First-principles data

r²SCAN+rVV10 predicts that a stack of two ZrSiTe monolayers has a normal stiffness of 38.8 GPa/nm, a shear stiffness of 38.1 GPa/nm and a gap between the layers' outermost nuclei of 2.96 Å.